We ran transition-state theory on rev-vdW-DF2//r2SCAN+rVV10 on the reaction Cl* + Hf(NMe2)4 → NMe2* + HfCl(NMe2)3 (Hf(NMe2)4 = tetrakis(dimethylamido)hafnium) on chlorinated monoclinic HfO2(-111), with 2.3 terminal Cl and 6.9 bridging Cl per nm² (1.31 nm² cell, gas at 10 Pa) (remark: this method missed its lab check on sticking probabilities; a lower path may exist; includes the strain of a crowded layer) and found that its Arrhenius Ea of the reaction from the adsorbed state at 250 °C is 1.41 eV, its log10(k/s⁻¹) from the adsorbed state at 250 °C is -3.9, its log10 of the backward rate constant (s⁻¹) at 250 °C is -2.8 and its decadic logarithm of the reaction probability per incident molecule at 250 °C is -18.1.